First-principles data

chlorinated monoclinic HfO2(-111) holding 2.3 terminal Cl atoms and 6.9 bridging Cl atoms per nm², etch step *HfCl3 + *O + HF(g) + HF(g) → *HfCl3-F + *O-H + HF(g) (HF splitting its H-F bond over HfCl3 and O, with a second HF as the proton's relay), 1.31 nm² slab cell
functional: transition-state theory on ωB97M-V//r2SCAN+rVV10
remark: not checked against measurements; includes the strain of a crowded layer
log10 of the unimolecular rate constant in s⁻¹ at 25 °C, adsorbed state to transition state: -7.9
log10 of the unimolecular rate constant in s⁻¹ at 250 °C, adsorbed state to transition state: 0.0
log10 of the unimolecular rate constant in s⁻¹ at 600 °C, adsorbed state to transition state: 4.1

thermal ALD of Al3Sc on Al/Sc-terminated Al3Sc(111) from Sc(MeCp)3, then Al(CH3)3, doses: 10 Pa for 2 s then 100 Pa for 10 s, with 5 s purges
functional: a mean-field microkinetic model on r2SCAN+rVV10//rev-vdW-DF2 (worse than guessing on published processes)
remark: this model missed its lab check; growth from the precursor alone may be false; the precursor already loosens a ligand as it lands; the model has no sink for the precursor's carbon, so any that stays limits growth; the cycles deposit an excess of the co-reactant's metal, with solid C favoured; the co-reactant alone keeps depositing its own metal
net Al loading per cycle at T = 400 °C: 65 atoms/nm²
net Sc loading per cycle at T = 400 °C: 0.00 atoms/nm²

isolated Ta adatom on C40-type TaSi2(10-11) with Si termination, outermost atoms shifted to the lowest-energy configuration found without enlarging the as-cut cell
functional: PBEsol + transition-state theory with r2SCAN vibrations
remark: the same calculation in r2SCAN missed its lab check on pure metals' adatoms; its lowest form is Ta on Si's site plus Si adatom; a lower path may exist
log10 of the defect diffusivity perpendicular to [010] in cm²/s at 300 °C: -15.8
log₁₀ δD (surface mass transport, cm³/s, 100 °C, across [010], stoichiometric): -50.1
log₁₀ δD (surface mass transport, cm³/s, 300 °C, across [010], stoichiometric): -36.0
log₁₀ δD (surface mass transport, cm³/s, 400 °C, across [010], stoichiometric): -32.1

AlN (space group P63mc), ordered alloy formed by replacing 1 out of every 2 Al atoms with Ga, B4 (wurtzite) lattice, electrically neutral P3m1 cell of AlGaN2, layered ordering with all-Ga (0001) planes, [-12-10] shear deformation on (10-10), all other stresses held at zero
functional: r²SCAN
volumetric strain at a shear strain of 21%: -1.6 %
volumetric strain at a shear strain of 24.5%: -2.4 %
volumetric strain at a shear strain of 28%: -3.3 %
volumetric strain at a shear strain of 31.5%: -4.7 %

InGaZnO4 (space group P2/m), pair made of a Zn antisite on the Ga site and a Zn antisite on the Ga site, Ga and Zn ordered in rows, charge -1, spin 1/2, about Cs symmetry, nucleus: Zn with 4 O at 1.96 to 2.00 Å, 2.0 Å from the atom with the most spin
functional: PBEsol on HSE06 geometries
remark: the isotropic part lacks core polarization
⁶⁷Zn isotropic hyperfine interaction A_iso: -15.1 MHz
⁶⁷Zn dipolar hyperfine coupling T (A∥ = a_iso + 2T): -2.45 MHz

W, V_W-mediated Sn_W diffusion, path: the lowest for long-range travel
functional: GGA-PBEsol
remark: this method missed its lab check
lowest eigenvalue of the saddle-point elastic dipole tensor relative to the orientation-averaged ground state (positive for lattice expansion): -3.9 eV
intermediate principal value of the saddle-point elastic dipole tensor relative to the orientation-averaged ground state (positive = expansive): 1.7 eV
max. principal value of the migration dipole tensor, transition state minus orientational average of the ground state (> 0 for expansion): 6.5 eV

the reaction RuF* → Ru* + F* on Al-terminated RuAl(100)
functional: harmonic transition-state theory on r2SCAN+rVV10//rev-vdW-DF2
remark: the same calculation in rev-vdW-DF2 missed its lab check on barriers; an earlier saddle may be higher
lg(k_fwd/s⁻¹) at 200 °C: 11.9
lg(k_fwd/s⁻¹) at 300 °C: 11.9
lg(k_fwd/s⁻¹) at 400 °C: 12.0
log10 of the reverse rate coefficient in s⁻¹ per surface site at 300 °C, for unit coverages of the reacting species: 5.6

a-SiO2 (4.1 OH/nm²), reaction Ru(tmm)(CO)3 → Ru(tmm)(CO)2* + CO (Ru(tmm)(CO)3 = tricarbonyl(trimethylenemethane)ruthenium) at a full inhibitor layer of (3-aminopropyl)triethoxysilane (bound by APTES + H* → SiC7H18NO2* + C2H6O; 1.4 per nm²), in-plane cell area 1.45 nm²
functional: ωB97M-V//r2SCAN+rVV10
remark: not checked against measurements; one patch of a glass that a learned potential made; other bonds change too; the slab has a lower form
ΔE_rxn (separated reactants → adsorbed products): 0.78 eV
ΔE_rxn (separated reactants → separated products): 0.91 eV

the reaction cyclo[CH(SiH3)CHCHCHCH]* → (Cp)* + SiH3* on Si-terminated tetragonal MoSi2(112)
functional: harmonic transition-state theory on r2SCAN+rVV10//rev-vdW-DF2
remark: the same calculation in rev-vdW-DF2 missed its lab check on barriers; a much lower path may exist
lg(k_fwd/s⁻¹) at 200 °C: -2.7
lg(k_fwd/s⁻¹) at 300 °C: 0.2
lg(k_fwd/s⁻¹) at 400 °C: 2.2
reactive sticking coefficient at 300 °C (log10): -3.0

Σ17(410)[001] STGB in diamond-cubic Si
functional: GGA-PBEsol
remark: from thin grains and few k-points, so it can be tenths of an eV off
energy of the highest occupied state relative to the bulk valence-band top: -0.20 eV
lowest unoccupied state energy referenced to the bulk conduction-band minimum: 0.21 eV

CH3NH* → CH3* + NH* on Mo(321)
functional: rev-vdW-DF2
remark: this method missed its lab check
activation barrier relative to the adsorbed reactant: 1.50 eV

beta-Si3N4 (space group P63/m), pair made of the Si vacancy and C at the Si position, charge 0, spin 1, about C1 symmetry, nucleus: N with 2 Si at 1.70 to 1.72 Å, with the most spin
functional: HSE
remark: the ground state is unsure
smallest-magnitude principal value of the ¹⁴N hyperfine tensor: 2.74 MHz
principal component of A(¹⁴N) with the second-largest magnitude: 3.73 MHz
¹⁴N HFC tensor principal value of greatest magnitude: 56.7 MHz
core-polarization contribution to the ¹⁴N isotropic hyperfine coupling constant: -17.9 MHz

MgO (space group Fm-3m), primary Mg recoil, primary knock-on atom with 6 bonds to oxygen, 0 K simulation cell of 184 atoms, launched roughly 3° off [211] and 37° from head-on toward a bonded neighbor, launch line passing 1.1 Å from the oxygen atom 3.5 Å ahead
functional: r2SCAN molecular dynamics
maximum kinetic energy of any atom other than the PKA at a recoil energy of 11.9 eV: 1.5 eV
maximum kinetic energy of any atom other than the PKA at a recoil energy of 14.3 eV: 1.8 eV
maximum kinetic energy of any atom other than the PKA at a recoil energy of 17.2 eV: 2.1 eV
maximum kinetic energy of any atom other than the PKA at a recoil energy of 20.6 eV: 2.5 eV
maximum kinetic energy of any atom other than the PKA at a recoil energy of 24.8 eV: 4.4 eV
maximum kinetic energy of any atom other than the PKA at a recoil energy of 29.7 eV: 7.1 eV

gaseous Mo(NtBu)Me⁺, cation of: (tert-butylimido)(methyl)molybdenum
functional: ωB97M-V//ωB97X-D3(BJ)
spin multiplicity of the ground state: 3

loss of one H atom from adsorbed CH3NCCH to the Ru(10-11) surface, leaving CH2NCCH* and H*
functional: harmonic transition-state theory on RPBE//rev-vdW-DF2
lg(k_fwd/s⁻¹) at 200 °C: 4.6
lg(k_fwd/s⁻¹) at 300 °C: 6.0
lg(k_fwd/s⁻¹) at 400 °C: 7.0
log10 of the reverse rate coefficient in s⁻¹ per surface site at 300 °C, for unit coverages of the reacting species: 6.9

SiH4 on m-ZrO2(-111) bearing 2.3 singly coordinated OH, 2.3 bridging OH and 2.3 molecular H2O per nm², molecular adsorption, coverage 0.75 nm⁻²
functional: ωB97M-V//r2SCAN+rVV10
remark: not checked against measurements
adsorption energy (negative if bound): -0.42 eV

a-Al2O3 (7.2 OH/nm²), bis(cyclopentadienyl)dihydridomolybdenum adsorbed on a full inhibitor layer of aniline (bound by aniline + OH* → C6H6N* + H2O; 4.5 per nm²), in-plane cell area 1.11 nm²
functional: rev-vdW-DF2//r2SCAN+rVV10
remark: not checked against measurements; one patch of a glass that a learned potential made; the slab has a lower form
E_ads of the molecule (negative = bound): -0.44 eV

gas-phase reaction P(OMe)3 + H2O → P(OH)(OMe)2 + MeOH
functional: ωB97M-V//PBE0-D3(BJ)
remark: not checked against measurements
reaction enthalpy at 298 K: 6.2 kJ/mol
reaction Gibbs free energy at 298 K and 1 bar: 2 kJ/mol
reaction Gibbs free energy at 500 K and 1 bar: -2 kJ/mol
reaction Gibbs free energy at 700 K and 1 bar: -6 kJ/mol

zero-bias junction of w-Al0.75Sc0.25N(0001) with Zr-terminated ZrN(111) on both sides, 8 cation layers thick, ordered alloy with zigzag minority-cation chains, rock-salt ZrN strained to match the film, abrupt single-domain model, interface with the polarization pointing toward it
functional: r2SCAN+rVV10
remark: not checked against measurements
film–electrode spacing, measured from the outermost cations to the first electrode plane: 2.46 Å
buckling Δz of the first electrode plane: 0.09 Å
area-normalized Bader charge of the adjacent half-electrode: 2.80 e/nm²
mean N Bader charge (outermost N sites of the film): -2.28 e
largest outward offset of the film's N from its terminal cation layer: -0.39 Å

isolated neutral Cs–Ir diatomic system, lowest-energy state found, with respect to the isolated atoms
functional: scalar-relativistic LDA
remark: not checked against measurements; lacks spin-orbit coupling, which matters here
interaction potential at an internuclear distance of 2 Å: -1.157 eV
interaction potential at an internuclear distance of 2.2 Å: -2.546 eV
interaction potential at an internuclear distance of 2.4 Å: -2.988 eV

gas-phase dissociative ionization e⁻ + Al(OEt) → Al + OEt⁺ (rearranged) + 2 e⁻
functional: ωB97M-V//ωB97X-D3(BJ)
remark: not checked against measurements
thermochemical threshold at 0 K: 11.32 eV

Ce in place of Hf at the 180° domain wall on (010) in polar orthorhombic (Pca21) Hf0.5Zr0.5O2, with the tetragonal pattern reversed and the polar layers in register, which is locally Pbca, cations ordered in planes that alternate along c, charge 0, defect at (0, 0, 0) of the non-polar parent's cell, one defect per 53 Å² of wall
functional: HSE06 on r2SCAN+rVV10 geometries
remark: not checked against measurements
energy of attraction between the defect and the domain wall (negative if they repel): 0.015 eV
absolute energy difference between the two domains: 0.000 eV

Al8Mo3 (space group C2/m), Mo vacancy, Mo (2a) site, unit cell with β = 101°
functional: r²SCAN
ΔV_rel, 220-site supercell: -1.6 Å³
shortest vacancy–Al distance: 2.49 Å

aqueous cleavage of the Si-H bond of SiH(SiH3)2-H (a cluster model of silicon) by OH⁻ with N(CH3)4⁺, 3 more waters included explicitly, 1 mol dm⁻³ etchant with its components already associated, proceeds associatively
functional: ωB97M-V/C-PCM//B3LYP-D4
remark: this method missed its lab check
Gibbs free energy of the reactant complex relative to the separated reactants at 25 °C: 32.1 kJ/mol
G(TS1) − G(separated reactants) for Si–O formation at 25 °C: 35.7 kJ/mol
ΔG for forming the first intermediate, an adduct, from the separate reactants at 25 °C: 19.8 kJ/mol
ΔG(separated reactants → Int2) at 25 °C, with the bond cleaved and a new substituent on the central atom: 45.5 kJ/mol
ΔG of the product complex vs. separated reactants (25 °C): -59.0 kJ/mol